Computed values

crystal	symmetry	case	method	formation enthalpy [eV]
rhombohedral ZnB2CrO6	R-3	neutral native O interstitial, 40-atom cell, chemical potentials of the pure elements	DFT (PBEsol)	2.7
cubic CaAu2In	Fm-3m	neutral Au on the In site, 32-atom cell, chemical potentials of the pure elements	r²SCAN+SOC	0.4